crystal, space group, theory, density [g/cm³], energy above competing phases [meV/atom], cohesive energy [eV/atom]
Cd3Te2Br2, P42/nmc, r2SCAN+rVV10, 5.47, 41, 2.39